Calculated properties

Calculations on an O atom (bonded to 4 Zn; 3.44 Å from the defect) at interstitial H (charge +1; as a hydroxyl; nearest metals Zn at 2.2 Å, Zn at 2.4 Å, Zn at 2.4 Å, Zn at 2.7 Å and In at 2.7 Å) in In-Zn-O in the amorphous phase (In:Zn at. ratio 1:5) with r²SCAN (remark: not checked against measurements; a learned potential made the glass; includes a lasting rearrangement of the glass; without the cell's charged background, about 0.2 eV higher per unit of positive charge; with the core hole its sign may differ) yield a ΔEB(O 1s, initial state) with respect to the pristine-film O average of 0.31 eV and an O 1s binding energy shift without final-state effects, relative to the same atom in the absence of the defect of 0.23 eV.
With RPBE on r2SCAN geometries, we obtain for Pt replacing vanadium in hexagonal AlV2C in No. 194 (remark: not checked against measurements) a solution energy of Pt relative to bulk Pt and bulk V of 1.72 eV.
Calculations on the O atom (of those within 4 Å) whose 1s level changes most at an O vacancy (charge 0) in amorphous In-Zn oxide (In:Zn = 5:1) with HSE06 on r2SCAN geometries (remark: such values missed their lab check; a learned potential made the glass; most sites may ionize in a larger cell; some sites aren't minima in HSE06; some sites include a lasting rearrangement of the glass) yield a mean magnitude of the ¹⁷O quadrupolar coupling constant C_Q over the 8 sites coordinated by 3 In and 1 Zn of 2.56 MHz and an average absolute quadrupolar coupling constant C_Q of O-17, 4 sites bonded to 4 In of 2.47 MHz.
With r2SCAN+rVV10, we obtain for the reaction Al(CH3)2* → AlCH3* + CH3* (decomposition of an adsorbed fragment; the group's CH3 moves to a surface In atom that is bonded to its site, and its Al atom bonds to a surface P atom that is two bonds from its site) at two bonded surface atoms (In-CH3 and P-Al(CH3)2) on otherwise bare InP(110) (1.47 nm² slab cell) (remark: the surface rearranged as it relaxed) a TS distance between the C and In atoms that become bonded of 2.24 Å, a TS distance between the Al and P atoms that become bonded of 2.40 Å, a TS bond length of the Al–C bond that is cleaved of 2.69 Å and a lower bound on the TS imaginary frequency of 92 cm⁻¹.
Calculations on a kink in the A-type step on the (111) surface of cubic Ir in No. 225 (derived from the unreconstructed high-index (9 7 13) face with one kink every 6.8 Å and 9.1 Å wide terraces) with GGA-PBEsol (remark: the same calculation in r2SCAN+rVV10 missed its lab check; not converged with the slab's thickness or the k-mesh) yield a kink energy of 283 meV, an estimated mean separation of thermally excited kinks (25 °C, independent-kink approximation) of 8100 nm, an estimated mean separation of thermally excited kinks (200 °C, independent-kink approximation) of 140 nm and an estimated mean separation of thermally excited kinks (400 °C, independent-kink approximation) of 18 nm.
With r2SCAN on HSE06 geometries, we obtain for Mg replacing Al adjacent to interstitial H in w-AlN (charge -1, spin 1/2, about Cs symmetry, nucleus: H with 3 Al at 1.97 to 2.06 Å and 3 N at 2.07 to 2.14 Å, part of the defect and with the most spin) (remark: this charge is never the stable one) an isotropic hyperfine constant a of the ¹H nucleus of 1116 MHz, an electron–nuclear dipolar coupling A_dip of ¹H (A∥ = A_iso + 2A_dip) of 1.54 MHz and a spin density integrated over the atom's Voronoi cell of 0.511 electrons.
With HSE06 on r2SCAN geometries, we obtain for a Ga atom (bonded to 4 O at 1.82 to 1.89 Å) (the lower in coupling of 2 such) in amorphous Ga-Zn oxide (Ga:Zn = 1:1) (defect-free, quenched sample 6) (remark: such values missed their lab check; a learned potential made the glass) a ⁷¹Ga NMR quadrupolar coupling parameter C_Q of 15.5 MHz.
Calculations on O_i near the SiO2/4H-SiC(11-20) interface (7.4 Å deep in the 4H-SiC at interface 2, +2 charge state bonded to 1 C + 2 Si, -2 charge state bonded to 4 Si) with HSE (remark: one site in one model; this method missed its lab check) yield an isotropic 29Si hyperfine splitting constant of the atom bearing the most spin density, in the -1 charge state of -71.6 MHz.